Calculated properties

CdHgTe2, (11-20) thin film, roughly 9 Å in thickness, a {110} face of the cubic parent, outermost tellurium substituted with selenium by PBEsol → ionization potential 5.33 eV